With DFT (r2SCAN), we obtain for interstitial Al in tetragonal PbTiO3 (P4mm) a nearest-neighbor Al-O distance (charge state +3) of 1.79 Å and a nearest-neighbor Al-O distance (charge state +2) of 1.79 Å.

Calculations on Al on Zr's site in Pb2ZrTiO6 (R3m) with hybrid DFT (HSE06) yield a nearest-neighbor Al-O distance (charge state +3) of 1.80 Å, a magnitude of the Al displacement from its lattice site for defect charge +3 of 0.28 Å, a nearest-neighbor Al-O distance (charge state -1) of 1.86 Å and a magnitude of the Al displacement from its lattice site for defect charge -1 of 0.18 Å.

With DFT (r2SCAN), we obtain for an Al_{i} center in cubic Dy2O3 a nearest-neighbor Al-O distance (charge state +3) of 1.75 Å.

Calculations on an Al_{Zn} center in ordered inverse spinel Zn2SnO4 (P4122, tetragonal) (on the 4a site with 6 O neighbours at a mean 2.13 Å) with DFT (r2SCAN) yield a nearest-neighbor Al-O distance (charge state +1) of 1.90 Å and a magnitude of the Al displacement from its lattice site for defect charge +1 of 0.08 Å.

Calculations on Al on Hf's site in HfO2 (Pca21) with DFT (r2SCAN) yield a nearest-neighbor Al-O distance (charge state +1) of 1.83 Å and a magnitude of the Al displacement from its lattice site for defect charge +1 of 0.43 Å.

Calculations on an Al_{Ta} center in ferroelectric LiTaO3 (R3c, rhombohedral) with DD-RSH-CAM (remark: this charge state isn't settled) yield a nearest-neighbor Al-O distance (charge state +4) of 1.72 Å, a magnitude of the Al displacement from its lattice site for defect charge +4 of 0.72 Å, a nearest-neighbor Al-O distance (charge state +3) of 1.72 Å, a magnitude of the Al displacement from its lattice site for defect charge +3 of 0.72 Å, a nearest-neighbor Al-O distance (charge state +2) of 1.72 Å and a magnitude of the Al displacement from its lattice site for defect charge +2 of 0.63 Å.

With hybrid DFT (HSE06), we obtain for an Al_{Nb} center in ferroelectric LiNbO3 (R3c, rhombohedral) (remark: this charge state isn't settled) a nearest-neighbor Al-O distance (charge state +4) of 1.76 Å, a magnitude of the Al displacement from its lattice site for defect charge +4 of 0.48 Å, a nearest-neighbor Al-O distance (charge state +3) of 1.74 Å, a magnitude of the Al displacement from its lattice site for defect charge +3 of 0.75 Å, a nearest-neighbor Al-O distance (charge state +1) of 1.78 Å and a magnitude of the Al displacement from its lattice site for defect charge +1 of 0.57 Å.

Calculations on an Al_{i} center in quartz-type GeO2 with DD-RSH-CAM (remark: this charge state isn't settled) yield a nearest-neighbor Al-O distance (charge state +3) of 1.81 Å and a nearest-neighbor Al-O distance (charge state +1) of 1.67 Å.

With DD-RSH-CAM, we obtain for interstitial Al in B-Ta2O5 (C2/c) (remark: this charge state isn't settled) a nearest-neighbor Al-O distance (charge state +3) of 1.84 Å and a nearest-neighbor Al-O distance (charge state +2) of 1.83 Å.